Calculated properties

Crystal; Symmetry; System; Method; Remark; Result
clean In-adatom InN(0001)-(2×2) surface; -; reaction AlCH3(g) → AlCH3* (adsorption of a growth species), 1.30 nm² cell; rev-vdW-DF2//r²SCAN+rVV10; "not checked against measurements; its electronic state is in doubt"; adsorption energy (negative if bound) -2.75 eV
Si₀.₅Ge₀.₅(100)-2×1 with one H saturating the dangling bond of each dimer atom; -; etch step H2O2(g) → H2O (near the surface, with no covalent bond to it) + O (on a further Ge and its neighbour Ge), with the surface's Ge-Ge and Ge-Ge parted (the first reaction of H2O2 near the Ge-Ge back bond of (*Ge)(*Si)(*SiH)GeH), near the site: one Ge that starts bonded to Si at 2.38, Ge at 2.44, Ge at 2.44 and Ge at 2.46 Å, 1.22 nm² cell; transition-state theory on r²SCAN+rVV10; "this method missed its lab check on barriers; another bond may react more easily; one random arrangement of the alloy"; "log10 of the rate of crossing the barrier in s⁻¹ (from the gas at 1 Torr, per free site, 25 °C) -4.5; log10 of the rate of crossing the barrier in s⁻¹ (from the gas at 1 Torr, per free site, 250 °C) -1.2; log10 of the rate of crossing the barrier in s⁻¹ (from the gas at 1 Torr, per free site, 600 °C) 0.8; log10 of the rate constant of crossing the barrier in s⁻¹ (from the adsorbed state, 25 °C) 0.3; log10 of the rate constant of crossing the barrier in s⁻¹ (from the adsorbed state, 250 °C) 5.3; log10 of the rate constant of crossing the barrier in s⁻¹ (from the adsorbed state, 600 °C) 8.0"
amorphous Al₂O₃/amorphous In₃GaZn₂O₈ heterostructure; -; "O atom (bonded to 1 H at 0.99 Å, 1 Al at 1.75 Å and 1 In at 2.17 Å; bonded to the added H; 0.7 Å into the amorphous In3GaZn2O8 from the interface) at an O vacancy with added H (charge +3; 1.2 Å into the amorphous In3GaZn2O8 from the interface) in a stack"; hybrid DFT (HSE06); "one small model of the interface; includes a wider rearrangement of the stack; atoms move off their sites; the passivant doesn't stay bonded at the defect"; intrinsic-atomic-orbital (IAO) charge of O (ground state) -0.78 e
ScAl7N8; Cm; K on Al's site, an ordered alloy, on the 2a site with 4 N neighbours at a mean 1.91 Å; hybrid DFT (HSE06); a lower state may be missing; "zero phonon line (electron capture at charge -1) 3.23 eV; relaxation energy (electron capture at charge -1) 0.81 eV; mean phonon energy (electron capture at charge -1) 74 meV; lower bound on the Huang Rhys factor (electron capture at charge -1) 11.0; classical barrier to nonradiative capture (electron capture at charge -1) 1.81 eV; emission peak if radiative (electron capture at charge -1) 2.42 eV"
Si₂Cl₆* → 2 SiCl₃* step on the Si-terminated NbSi₂(10-12) surface at a precoverage of 6.5 CH₃ per nm²; -; 1.53 nm² cell; rev-vdW-DF2; "the surface itself rearranges; the layer rearranges into a higher form than its reference, and a lower one may exist; may include a further rebuilding of the surface; further bonds break past the saddle"; "Si-Si distance in the transition state (breaking bond) 3.36 Å; magnitude of the transition state's imaginary frequency (rigid slab) 52 cm-1; net Bader charge on the adsorbate in the transition state -1.16 e; zero-point correction to the forward barrier -0.06 eV"
aluminum nitride; -; substitutional Ca on the Al site paired with substitutional Mg on the Al site (Ca_Al–Mg_Al), charge 0, spin 1, about Cs symmetry, nucleus: Al with 4 N at 1.87 to 1.88 Å, 4.86 Å from the atom with the most spin, mean of 2 alike; r²SCAN on HSE06 geometries; the ground state is unsure; "quadrupole coupling eQVzz/h of ²⁷Al 3.91 MHz; net spin on the atom (in its Voronoi cell) -0.004 electrons"
zinc-blende GaP; F-43m; Sn on P's site, charge 0, spin 1/2, about C1 symmetry, nucleus: P with 4 Ga at 2.36 to 2.38 Å, 3.82 Å from the atom with the most spin; hybrid DFT (HSE06); the isotropic part lacks core polarization; "principal ³¹P hyperfine value (smallest in size) 27.4 MHz; principal ³¹P hyperfine value (middle in size) 28.8 MHz; principal ³¹P hyperfine value (largest in size) 89.0 MHz"
β-Si3N4(0001) with 6.0 NH2 and 6.0 NH per nm²; -; "reaction N-SiH2(NEt2)* + NH2 → N-SiH2(NEtCHMe)* + NH3 (hydrogen abstraction by a radical; following N-H* + SiH2(NEt2)2 → N-SiH2(NEt2)* + HNEt2; the grafted Si is bonded to one NH of the surface), 1.50 nm² cell"; HSE06-D3(BJ)//r²SCAN+rVV10 with a ωB97M-V cluster correction; "not checked against measurements; no other adsorption site was searched"; adsorption energy before reaction (negative if bound) 0.00 eV
gaseous IrCp(CO)(PF3); -; name: carbonyl(cyclopentadienyl)(trifluorophosphine)iridium; G0W0@ωB97X-D3(BJ)//ωB97X-D3(BJ); not checked against measurements; "binding energy of occupied level 13 (counted from the highest, with levels of like energy grouped) 15.3 eV; binding energy of occupied level 14 (counted from the highest, with levels of like energy grouped) 15.6 eV; binding energy of occupied level 15 (counted from the highest, with levels of like energy grouped) 15.9 eV; binding energy of occupied level 16 (counted from the highest, with levels of like energy grouped) 16.2 eV; binding energy of occupied level 17 (counted from the highest, with levels of like energy grouped) 17.1 eV; binding energy of occupied level 18 (counted from the highest, with levels of like energy grouped) 18.3 eV"
monoclinic HfO2(001) on amorphous SiO2; -; "Hf atom (bonded to 5 O at 1.92 to 2.18 Å; 3.6 Å from the defect's centre; 1.2 Å into the monoclinic HfO2 from the interface) at an O vacancy (charge +2; 3.4 Å into the monoclinic HfO2 from the interface) in a stack"; r²SCAN ΔSCF on HSE06 geometries; "atoms' shifts narrowly missed their lab check; one small model of the interface; atoms move off their sites; the defect has rebonded away from its first site; the frozen core made Hf's shifts 21% too large in test molecules"; core-level Hf 4f binding-energy shift (relative to the mean line inside the monoclinic HfO2 without the defect) 1.08 eV
Ta₅N₆; P6₃/mcm; substitutional vanadium on the Ta site, the lowest of the inequivalent sites; DFT (r2SCAN); -; "Bader charge of V 1.55 e; magnetic moment of V 1.96 μB; relaxation volume -1.8 Å³; shortest V-N distance 2.14 Å"
indium(III) phosphide; -; substitutional Si on the In site paired with a vacant In site (Si_In–Va_In), charge -1, C1 symmetry; DFT (r2SCAN); -; "mean distance from Si to 4 P neighbours (for the defect's Si, 64-site cell, one k-point) 2.311 Å; net spin moment 1 μB"
Ge dangling bond (backed by two Si and one Ge) with added OH near the interface of SiO2 on relaxed Si0.5Ge0.5(001); -; 0.5 Å into the Si0.5Ge0.5 from interface 2; hybrid DFT (HSE06); "one site in one model; the site was built around H, so may be tight; a lower structure may be missing; not checked against measurements"; "binding energy (positive if bound) relative to a free OH radical (charge 0 before and after) 3.72 eV; binding energy (positive if bound) relative to a free OH radical (Fermi level at the VBM of Si0.5Ge0.5) 3.72 eV; binding energy (positive if bound) relative to a free OH radical (Fermi level at mid-gap of Si0.5Ge0.5) 3.40 eV; binding energy (positive if bound) relative to a free OH radical (Fermi level at the CBM of Si0.5Ge0.5) 2.93 eV"
H-transfer step from adsorbed CH₃C(O)O to the Rh(100) surface, CH₃C(O)O* → CH₂C(O)O* + H*; -; -; r²SCAN+rVV10//rev-vdW-DF2; the same calculation in rev-vdW-DF2 missed its lab check; activation barrier from the adsorbed reactant 0.46 eV
bare iridium (111) substrate; -; band of the Ta-Cl stretch of Cl bonded to Ta (one mode per cell) at the reacting site after the step TaCl5 → TaCl4* + Cl*, 1.0 nm² cell; r²SCAN+rVV10; the product may have lower forms; "mean length of the stretching bonds 2.294 Å; Cartesian force constant between the bond's two atoms (along the bond) 13.1 eV/Å²"
amorphous In-Ga oxide (In:Ga = 2:1); -; "O atom (bonded to 3 In and 1 Ga; 3.78 Å from the defect) at an O vacancy holding one H (charge -1; as H on metal; the missing O was bonded to 1 In and 2 Ga; nearest metals Ga at 1.8 Å, Ga at 2.0 Å, In at 2.4 Å, Ga at 2.8 Å and In at 3.1 Å)"; LAK on r²SCAN geometries; "such values missed their lab check; a learned potential made the glass; it may ionize in a larger cell; metals trap two of the electrons, and in HSE06 such forms are almost never as stable as charge +1"; quadrupole coupling C_Q of ¹⁷O -1.96 MHz